DFT results

r2SCAN+rVV10 gives a Ta_Ti center in tetragonal CoTiZrSi2 in No. 119 (20% Ta) a D(E) averaged from about 0.4 eV below to about 0.4 eV above EF of 0.561 states/eV per atom, a spin polarization around the Fermi energy of 29.29 %, a total spin magnetic moment of the cell of 8.859 Bohr magnetons and a largest on-site spin moment of 1.306 Bohr magnetons.
r²SCAN predicts that rhombohedral GaAlIn2O6 in No. 146 has a formation energy of -2.22 eV per atom.